{"compound": "Mn4CsCl9", "space_group": "I4_1/a", "method": "r2SCAN+U+rVV10 and HSE06", "electronic permittivity": 3.07, "ionic permittivity": 4.60, "refractive index": 1.75, "birefringence": 0.006, "reflectance below the gap": 0.075, "electronic polarisability [Å³ per formula unit]": 33.7}
{"compound": "Bi2AuPd", "space_group": "P-3m1", "method": "PBEsol + spin-orbit coupling", "resistivity rise at 300 K [% per K]": 0.34, "resistivity at 77 K [μΩ cm]": 4.4, "resistivity of 8nm wire along best of three axes at 300 K [μΩ cm]": 31, "current weighted mean free path at 300 K [nm]": 7.6, "Drude lifetime at 300 K [fs]": 8.5, "electronic thermal conductivity by Wiedemann Franz at 300 K [W/(m K)]": 37}
{"compound": "CaSrSeS", "space_group": "R3m", "method": "r2SCAN+rVV10 and r2SCAN", "remark": "signs depend on the cell's orientation", "piezoelectric strain coefficient (d15) [pC/N]": 0.6, "piezoelectric strain coefficient (d22) [pC/N]": -0.5, "piezoelectric strain coefficient (d31) [pC/N]": 0.3, "piezoelectric strain coefficient (d33) [pC/N]": -0.2}
{"compound": "CrCaF4", "space_group": "I4/mcm", "method": "r2SCAN+U", "isochoric specific heat at 298 K [J/(g K)]": 0.763}
{"compound": "MnInCr4Se8", "space_group": "F-43m", "system": "at 600 K", "method": "r2SCAN", "frequency below which heat is carried in 100 nm grains (50%) [cm-1]": 49, "frequency below which heat is carried in 100 nm grains (90%) [cm-1]": 116}
{"compound": "orthorhombic Bi2SiO5", "space_group": "Cmc2_1", "system": "at 300 K", "method": "r2SCAN", "median free path (heat carriers) [nm]": 4.1, "median speed (heat carriers) [km/s]": 2.4, "median lifetime (heat carriers) [ps]": 1.1}
{"compound": "Ba2MgBiAs", "space_group": "Cmc21", "method": "r2SCAN and r2SCAN+rVV10", "static dielectric constant": 16.0}
{"compound": "Al3AsTe3", "space_group": "Cm", "system": "holes", "method": "HSE06 + spin-orbit coupling", "Seebeck coefficient at 900 K (doping 1e+18 per cm³) [μV/K]": 622, "Seebeck coefficient at 900 K (doping 1e+19 per cm³) [μV/K]": 462, "Seebeck coefficient at 900 K (doping 1e+20 per cm³) [μV/K]": 265, "Seebeck coefficient at 900 K (doping 1e+21 per cm³) [μV/K]": 75}
{"compound": "W2VAlO8", "space_group": "P2/c", "method": "r2SCAN+U", "remark": "without LO-TO splitting", "highest zone-center phonon frequency [cm⁻¹]": 838}
{"compound": "Ti7HfBa8O24", "space_group": "I4mm", "system": "p-type conduction", "method": "HSE06 + spin-orbit coupling", "highest power factor over relaxation time (300 K) [×10¹⁰ W/(m K² s)]": 13, "highest power factor over relaxation time (600 K) [×10¹⁰ W/(m K² s)]": 25, "highest power factor over relaxation time (900 K) [×10¹⁰ W/(m K² s)]": 34}
{"compound": "AgRb2AsS4", "space_group": "P-1", "system": "free carriers (electrons)", "method": "HSE06 + spin-orbit coupling", "Seebeck coefficient at 600 K (doping 1e+18 per cm³) [μV/K]": -548, "Seebeck coefficient at 600 K (doping 1e+19 per cm³) [μV/K]": -353, "Seebeck coefficient at 600 K (doping 1e+20 per cm³) [μV/K]": -184, "Seebeck coefficient at 600 K (doping 1e+21 per cm³) [μV/K]": -75}
{"compound": "CoCaSr3O6", "space_group": "R-3c", "method": "r2SCAN+U and HSE06", "electronic permittivity": 4.34, "ionic permittivity": 9.14, "refractive index": 2.08, "birefringence": 0.053, "reflectance below the gap": 0.124, "electronic polarisability [Å³ per formula unit]": 18.9}
{"compound": "Nb2MoO6", "space_group": "P2/c", "method": "r2SCAN+U", "rms displacement along one axis at 298 K (Nb) [Å]": 0.067, "rms displacement along one axis at 298 K (Mo) [Å]": 0.057, "rms displacement along one axis at 298 K (O) [Å]": 0.074}
{"compound": "BaNpP2O8", "space_group": "C2/c", "method": "r2SCAN", "rms displacement along one axis at 0 K (Ba) [Å]": 0.042, "rms displacement along one axis at 0 K (Np) [Å]": 0.029, "rms displacement along one axis at 0 K (P) [Å]": 0.040, "rms displacement along one axis at 0 K (O) [Å]": 0.058}
{"compound": "CrK2H2F8", "space_group": "P2_1/c", "method": "HSE06", "electronic permittivity": 2.01, "refractive index": 1.42, "birefringence": 0.039, "reflectance below the gap": 0.030, "electronic polarisability [Å³ per formula unit]": 10.6}
{"compound": "Pr2O2S", "space_group": "P-3m1", "method": "r2SCAN", "remark": "4f levels left out", "energy above hull [meV/atom]": 0.0, "density [g/cm³]": 5.97, "measured": "density = 6.16 g/cm³ (hexagonal)"}
{"compound": "CdSrGe", "space_group": "Pnma", "method": "r2SCAN + spin-orbit coupling", "remark": "The undoped crystal's own electrons and holes change the coefficient by 10 μV/K or more up to 10²⁰ per cm³ at 300 K, up to 10²⁰ at 600 K and up to 10²¹ at 900 K, and the second set's often at heavier doping and lower temperature too. Those values, of which some even have their sign reversed, hang on the overlap, and on giving electrons and holes the same relaxation time. r2SCAN can close a real gap. HSE06 gives these bands no gap", "undoped conductivity over relaxation time (c, 300 K) [×10¹⁸ per Ω m s]": 29, "undoped conductivity over relaxation time (c, 600 K) [×10¹⁸ per Ω m s]": 36, "undoped conductivity over relaxation time (c, 900 K) [×10¹⁸ per Ω m s]": 44}
{"compound": "cubic In2Ge2O7", "system": "free carriers (electrons)", "method": "r2SCAN + spin-orbit coupling", "highest power factor over relaxation time (300 K) [×10¹⁰ W/(m K² s)]": 1.9, "highest power factor over relaxation time (600 K) [×10¹⁰ W/(m K² s)]": 5.3, "highest power factor over relaxation time (900 K) [×10¹⁰ W/(m K² s)]": 9.6}
{"compound": "SnBeAsP", "space_group": "Cc", "system": "p-type conduction", "method": "r2SCAN + spin-orbit coupling", "remark": "The undoped crystal's own electrons and holes change the coefficient by 10 μV/K or more up to 10¹⁸ per cm³ at 900 K, and the second set's often at heavier doping and lower temperature too. Those values hang on the gap, and on giving electrons and holes the same relaxation time. r2SCAN usually makes a gap too narrow. HSE06 gives these bands a gap of 1.34 eV", "Seebeck coefficient at 900 K (doping 1e+18 per cm³) [μV/K]": 570, "Seebeck coefficient at 900 K (doping 1e+19 per cm³) [μV/K]": 411, "Seebeck coefficient at 900 K (doping 1e+20 per cm³) [μV/K]": 232, "Seebeck coefficient at 900 K (doping 1e+21 per cm³) [μV/K]": 101}
{"compound": "AuAsO3", "space_group": "C2/m", "method": "r2SCAN + spin-orbit coupling", "remark": "The undoped crystal's own electrons and holes change the coefficient by 10 μV/K or more up to 10²⁰ per cm³ at 300 K, up to 10²⁰ at 600 K and up to 10²¹ at 900 K, and the second set's often at heavier doping and lower temperature too. Those values, of which some even have their sign reversed, hang on the overlap, and on giving electrons and holes the same relaxation time. r2SCAN can close a real gap. HSE06 gives these bands a gap of 0.30 eV", "undoped conductivity over relaxation time (third, 300 K) [×10¹⁸ per Ω m s]": 1.9, "undoped conductivity over relaxation time (third, 600 K) [×10¹⁸ per Ω m s]": 4.9, "undoped conductivity over relaxation time (third, 900 K) [×10¹⁸ per Ω m s]": 8.3}
{"compound": "Al5Ni2Zr", "space_group": "I4/mmm", "method": "r2SCAN", "rms displacement along one axis at 0 K (Zr) [Å]": 0.032, "rms displacement along one axis at 0 K (Ni) [Å]": 0.042, "rms displacement along one axis at 0 K (Al) [Å]": 0.050}
{"compound": "Ru3TiBa4O12", "space_group": "R-3m", "method": "r2SCAN", "theoretical band gap [eV]": 0.33}
{"compound": "Ag2InGaTe4", "space_group": "I-4", "system": "holes", "method": "HSE06 + spin-orbit coupling", "Seebeck coefficient at 900 K (doping 1e+18 per cm³) [μV/K]": 593, "Seebeck coefficient at 900 K (doping 1e+19 per cm³) [μV/K]": 409, "Seebeck coefficient at 900 K (doping 1e+20 per cm³) [μV/K]": 223, "Seebeck coefficient at 900 K (doping 1e+21 per cm³) [μV/K]": 84}
{"compound": "RuZnO4", "space_group": "P2/c", "system": "at 300 K", "method": "r2SCAN", "frequency below which heat is carried in 100 nm grains (50%) [cm-1]": 93, "frequency below which heat is carried in 100 nm grains (90%) [cm-1]": 276}